Calculated properties

When a neutral C vacancy defect (Va_C) (site 2 of 2) in triclinic V8GaC4 [No. 2] (26-site supercell) is calculated with DFT-PBEsol, the density of states within about 0.4 eV of the Fermi energy is 0.801 states/eV per atom.

When Mg substituting for Sc (next to 9 Ag and 1 Au) in Sc2AuAg3 [P4mm] (1 in 8) is calculated with TASK, the density of states within about 0.4 eV of the Fermi energy is 0.371 states/eV per atom.

We ran DFT-HSE06 on a C atom occupying a N lattice site (C_N) in trigonal HfMoN [No. 156] (1 out of 9) and found that its density of states within about 0.4 eV of the Fermi energy is 0.276 states/eV per atom.

We ran optB88-vdW on monoclinic ZrTi3Pt4Si4 [No. 6] and found that its density of states within about 0.4 eV of the Fermi energy is 0.421 states/eV per atom.